Task: estimate the PW91 result for rhombohedral perovskite AlLaO₃ (remark: doubtful).
Answer: hole mass (harmonic mean over directions) 1.648 m_e